Calculated properties

Task: estimate the PBEsol+SOC result for EuAg3Ga [I4mm].
Answer: density of states within about 0.2 eV of the Fermi energy 1.139 states/eV per atom, largest local magnetic moment (spin contribution) 6.504 Bohr magnetons and maximum magnitude of the site-projected orbital moment 0.387 Bohr magnetons

Q: What does r2SCAN-L give for GaCuRh2 [Fm-3m]?
A: The density of states within about 0.2 eV of the Fermi energy is 1.010 states/eV per atom and the average band velocity magnitude at EF is 3.475 10⁵ m/s.

Q: What does DFT (PBEsol) give for ScAu4In [Cmmm]?
A: The density of states within about 0.2 eV of the Fermi energy is 0.339 states/eV per atom, the isotropic shear modulus μ (Hill approximation) is 39.27 GPa, the VRH Young's modulus is 107.5 GPa, the Drude plasma energy ħω_p averaged over directions is 4.906 eV, the directionally averaged resistivity–mean free path product is 14.68 10⁻¹⁶ Ω m² and the Voigt-Reuss-Hill Poisson ratio ν_VRH is 0.369.

Q: What does AM05 give for rock-salt TaC [Fm-3m] (-1.5% biaxial strain in the (110) plane, other dimensions held)?
A: The density of states within about 0.2 eV of the Fermi energy is 0.294 states/eV per atom, the average band velocity magnitude at EF is 9.897 10⁵ m/s, the strain energy per atom is 13.33 meV per atom and the direction-averaged in-plane stress σip (positive for tension) is -13.64 GPa.

Q: What does LDA (VWN) give for cubic rhenium trioxide [Pm-3m]?
A: The density of states within about 0.2 eV of the Fermi energy is 0.219 states/eV per atom and the average band velocity magnitude at EF is 8.727 10⁵ m/s.

Task: estimate the DFT (PBEsol) result for MoNbS2Se2 [P-6m2].
Answer: density of states within about 0.2 eV of the Fermi energy 0.549 states/eV per atom

Task: estimate the DFT (r2SCAN) result for Sn3Ge2C [I-4m2] ([001] axis strained uniaxially by +1%).
Answer: density of states within about 0.2 eV of the Fermi energy 0.107 states/eV per atom, strain energy per atom 0.624 meV per atom and σ (uniaxial, tension positive) 0.805 GPa

Task: estimate the WC result for IrBaGe3 [I4mm].
Answer: density of states within about 0.2 eV of the Fermi energy 0.369 states/eV per atom